Simulation summary

At the r2SCAN+D4 level, ordered Mg<sub>0.25</sub>Cd<sub>0.25</sub>Zn<sub>0.5</sub>S in #111 shows a mean high-frequency relative permittivity of 4.987, an orientationally averaged refractive index in the long-wavelength limit of 2.233 and a refractive index difference n<sub>e</sub> − n<sub>o</sub> of -0.001.
At the DFT-PBEsol level, Ba2SrAs2 in P-3m1 (remark: doubtful) shows a mean high-frequency relative permittivity of 10.28 and an orientationally averaged refractive index in the long-wavelength limit of 3.206.